Simulation summary

When the reaction RhH(CO)4* → Rh(CO)4* + H* on Rh(111) is calculated with r2SCAN+rVV10//rev-vdW-DF2 (remark: the same calculation in rev-vdW-DF2 missed its lab check; a bond is so stretched that an adsorbate may be little more than its pieces; it probably has a faster way to split; the slab's lower magnetic state isn't used), the forward activation barrier from the adsorbed reactant is 0.05 eV.